Simulation summary

According to r2SCAN+rVV10, plutonium bromide (PuBr3) (space group C2/m) has a calculated E_gap of 0.60 eV.
According to DFT (r2SCAN), rubidium holmium copper sulfide (RbHo2Cu3S5) (space group Cmcm) (remark: 4f levels left out) has a calculated E_gap of 1.71 eV.
At the DFT (r2SCAN) level, CaSn2O5 (space group P-1) shows a calculated E_gap of 2.50 eV.
At the DFT (r2SCAN) level, calcium aluminum hydride (CaAlH5) (space group P21/c) shows a calculated E_gap of 2.99 eV.
At the DFT (r2SCAN) level, ScLiP2O7 (space group P21) shows a calculated E_gap of 5.54 eV.
According to DFT (r2SCAN), purple plague (Al2Au) has a calculated E_gap of 0.00 eV. As measured, it has a band gap of 0 eV (a metal, no gap).
According to r2SCAN+U, cubic CsMnF3 (space group Pm-3m) has a calculated E_gap of 5.06 eV.
According to DFT (r2SCAN), Sr3Ga3NbSi2O14 (space group P321) has a calculated E_gap of 4.23 eV.